Computed values

According to r²SCAN, WGa₃Zn₂Lu₃O₁₄ (space group P321, #150) has a volume of 11.9 Å³/atom.